Computed values

hydroxylated monoclinic ZrO2(-111) surface (4.5 bridging OH/nm²), surface O atom (bonded to 3 Zr, and to Hf of the adsorbate; 0.8 Å below the adsorbate-free surface's top heavy atom) beside intact adsorbed Hf(NMe2)4, adsorbed at a surface density of 0.75 × 10¹⁴ per cm²
functional: r²SCAN+rVV10
remark: a bond of the surface opens
distance from O to its nearest bonded Zr neighbour: 2.20 angstrom
maximum O–Zr bond length: 2.30 angstrom
O–Hf bond length to the adsorbate: 2.23 angstrom